DFT results

When the (1 1 0) fcc cobalt surface (5.0 Å thin film) is calculated with DFT (PBE), the work function is 4.38 eV. Measurements on Co (fcc, Fm-3m) find a work function of 5 eV. We ran HSE06@PBE on the (010) surface of Ga2GeSiO7 in Cm (12.2 Å film) and found that its ionization energy is 8.57 eV. We ran r2SCAN meta-GGA on I substituting for Se in Pb3S2Se in I4/mmm (1 in 5) and found that its substitution energy is 0.98 eV. When IrBi₂ in P2₁/c, no. 14 is calculated with DFT (PBEsol), the shortest distance between two atoms is 2.692 Å. We ran DFT-LDA on the (1 1 0) ordered In₀.₅Al₀.₅N surface in I4̄2d, no. 122 (4.9 Å thin film) and found that its calculated band gap is 0.73 eV. Experiment gives In0.5Al0.5N (alloy, wurtzite, P63mc) an optical gap of 2.56 eV (film, sputtered on sapphire, degenerate n-type 10^20-10^21 cm-3, Burstein-Moss shifted). When the (010) surface of YSc2N3 in C2/m (14.8 Å film) is calculated with DFT (PBE), the surface energy is 2.16 J/m2. We ran DFT (PBEsol) on Ba₆SnSiO₁₀ in I4̄2m, no. 121 and found that its highest zone-centre vibration of the computed cell is 836.7 cm⁻¹. We ran PET-OMat-S (machine-learned potential) on ordered Ta₀.₅Nb₀.₅N in P6̄m2, no. 187 (remark: without LO-TO splitting) and found that its top optical phonon is 623 cm-1. We ran DFT-LDA on ordered MnSe₀.₅Te₀.₅ in P4mm, no. 99 (remark: doubtful: it includes the strain energy of another functional's geometry) and found that its energy of formation is -0.02 eV/atom. When Fe substituting for Co (site 2 of 2) in LiCo2O4 in P2/m (12.5% Fe) is calculated with HSE06 hybrid DFT, the net spin moment of the cell is 5 μB and the largest spin moment on one atom is 2.793 μB. We ran HSE06 hybrid DFT on a neutral In-on-Sc antisite in InScO3 in P63/mmc (30-atom cell) and found that its calculated widest gap near the Fermi level is 3.594 eV and its calculated gap between filled and empty levels is 3.594 eV. When Si substituting for As (site 3 of 3) in InGaPAs in P1 (1 in 6) is calculated with DFT (PBEsol), the calculated gap between filled and empty levels is 0.000 eV. When the (0 1 0) TaW₂CN₂ surface in Amm2, no. 38 (13.2 Å thin film) is calculated with DFT (PBE), the calculated band gap is 0.00 eV. When the (010) surface of NiTi in P21/m (11.9 Å film) is calculated with DFT (PBEsol), the density of states within about 0.2 eV of the Fermi level is 0.974 states/eV per atom. When the (1 0 0) Ga₄AlPAs₄ surface in Imm2, no. 44 (4.0 Å thin film) is calculated with PBEsol+D3 (remark: doubtful: it includes the strain energy of another functional's geometry), the surface energy is 0.81 J/m2. We ran r2SCAN meta-GGA on a two-dimensional structure of GeBiSbTe₄ (remark: doubtful) and found that its electron affinity is 4.82 eV. We ran DFT (PBE) on YSc₃In₄O₁₂ in R3, no. 146 and found that its energy of mixing from ScInO3 and YInO3 in the R3c structure is 7.835 meV/atom. When 3R-calcium disilicide (biaxially strained by -1.2% in the (0001) plane) is calculated with DFT (PBE), the density of states within about 0.4 eV of the Fermi level is 0.211 states/eV per atom. We ran DFT-LDA on Li₃Ga₂AlO₆ in C2/m, no. 12 and found that its volume is 8.3 Å³/atom. We ran WC on Ti_Sc in scandium oxysulfide (Sc₂O₂S) in P6₃/mmc, no. 194 (Ti doping level: 25%) and found that its net spin moment of the cell is 0.952 μB and its largest spin moment on one atom is 1.045 μB. When PtRu₃Ni₂Si₃ in Amm2, no. 38 is calculated with DFT (PBE), the density of states within about 0.4 eV of the Fermi level is 0.669 states/eV per atom. We ran SevenNet-0 (machine-learned potential) on MgSnGeO₅ in Amm2, no. 38 and found that its energy of formation is -1.90 eV/atom. When Pb_Sb in LaSbTe in P4/nmm, no. 129 (1 of 8 replaced) is calculated with DFT (PBE) (remark: doubtful), the density of states within about 0.4 eV of the Fermi level is 0.266 states/eV per atom. We ran vdW-DF-cx on fluorite-type nickel disilicide and found that its density of states within about 0.2 eV of the Fermi level is 0.297 states/eV per atom and its mean Fermi velocity is 6.940 10⁵ m/s.